Calculated properties

Sc4HfRu in P4/mmm, tetragonal by hybrid DFT (HSE06) → E_f -0.30 eV per atom